We ran DFT (PBEsol) on Mn2Co3Ga (space group No. 164) and found that its electronic density of states near the Fermi level (within about 0.4 eV) is 0.711 states/eV per atom, its near-E_F spin polarization is 71.28 % and its highest spin moment of any atom is 2.634 μB.
We ran HSE06 hybrid DFT on K2S2O5 (space group No. 11) and found that its calculated band gap is 4.87 eV.
When Li substituting for Nb (site 1 of 2) in NbSe2 (space group P63/mmc) (1 in 12) is calculated with GFN1-xTB (tight binding), the electronic density of states near the Fermi level (within about 0.4 eV) is 1.010 states/eV per atom.
When the (100) surface of GaAl2N3 (space group No. 119) (7.8 Å slab) is calculated with DFT (PBEsol), the electron affinity χ is 3.57 eV.
We ran HSE06 hybrid DFT on a neutral Ge vacancy (site 1 of 2) in Y8Ge5S (space group I-4) (28-atom cell) and found that its electronic density of states near the Fermi level (within about 0.4 eV) is 0.660 states/eV per atom.
We ran r2SCAN meta-GGA on In3Al2N5 (space group No. 119) and found that its lattice constant a is 3.338 Å and its cell length c is 23.89 Å.
When Te-site Br (Br_Te) (next to 3 Ba, 2 Ca and 1 Sr) in Ba2SrCaTe4 (space group No. 10) (on 1 of 16 sublattice sites) is calculated with HSE06 hybrid DFT (remark: doubtful: it includes the strain energy of another functional's geometry), the ΔE_sub is 0.35 eV.
We ran HSE06 hybrid DFT on the (10-10) surface of iridium trifluoride (space group No. 167) (7.1 Å slab) and found that its calculated minimum direct energy gap is 1.283 eV.
We ran BEEF-vdW on a neutral Ca vacancy in Ca2PdNi3As4 (space group P-4m2) (30-atom cell) and found that its electronic density of states near the Fermi level (within about 0.4 eV) is 0.600 states/eV per atom.
When MgTi2CrIr2Al2 (space group No. 115) is calculated with HSE06 hybrid DFT, the electronic density of states near the Fermi level (within about 0.4 eV) is 0.088 states/eV per atom, the near-E_F spin polarization is 82.40 % and the highest spin moment of any atom is 3.532 μB.
We ran DFT (PBEsol) on In-site Mg (Mg_In) in InGaAl2N4 (space group No. 112) (on 1 of 4 sublattice sites) and found that its ΔE_sub is 0.11 eV.
When Pt-site Sb (Sb_Pt) in calcium hexafluoroplatinate (space group No. 148) (on 1 of 4 sublattice sites) is calculated with DFT-LDA, the calculated widest gap in the density of states around E_F is 1.522 eV and the calculated E_LUMO − E_HOMO is 0.000 eV.
When a neutral Ir-on-Na antisite in NaCaIrH6 (space group F-43m) (72-atom cell) is calculated with N12, the total spin magnetic moment of the cell is 2 μB and the highest spin moment of any atom is 1.184 μB.
We ran r2SCAN meta-GGA on a sheet of HfZrSnSe6 and found that its electron affinity χ is 5.71 eV.
We ran MVS on Sc4SbTe4 (space group No. 12) and found that its electronic density of states near the Fermi level (within about 0.4 eV) is 0.373 states/eV per atom.
When Ag3Cu (space group No. 166) is calculated with r2SCAN meta-GGA, the V/N is 15.9 Å³ per atom.